First-principles data

HSE06 run on Cs2RbNa15As6 [P31m] finished: onset of strong absorption (10 per μm) = 1.836 eV, reflectance at 589 nm = 28.47 %, refractive index at 589 nm = 3.089, extinction coefficient at 589 nm = 0.744, refractive index at 193 nm = 0.819, extinction coefficient at 193 nm = 1.392